DFT results

We ran HSE06 hybrid DFT on the (101) surface of Ti4FeNi in P4/mmm (11.3 Å film) and found that its theoretical band gap is 0.0 eV.
When the (110) face of TaPt in Cmcm (10.8 Å thick) is calculated with GGA-PBEsol, the surface energy is 2.4 J/m².
When RhZn15 in P312 is calculated with HSE06 hybrid DFT, the density of states within about 0.4 eV of the Fermi level is 0.196 states/eV per atom.
When the (10-10) face of Ba2Cu6P3 in P-62m (6.7 Å thick) is calculated with SevenNet-0 (machine-learned potential), the surface energy is 0.4 J/m².
When GeSb2Se2Te2 in R-3m is calculated with r2SCAN meta-GGA, the density of states within about 0.2 eV of the Fermi level is 0.112 states/eV per atom.
When the (100) face of Ta4Nb5 in I4/mmm (19.7 Å thick) is calculated with r²SCAN+SOC (remark: doubtful: it includes the strain energy of another functional's geometry), the surface energy is 2.6 J/m².
We ran HSE06 hybrid DFT on Ag3SO4F in P-43m and found that its theoretical widest gap near the Fermi level is 2.620 eV and its theoretical gap between filled and empty levels is 2.620 eV.
We ran BEEF-vdW on Sr3HfAl2O9 in P-3m1 and found that its density of states within about 0.4 eV of the Fermi level is 0.573 states/eV per atom.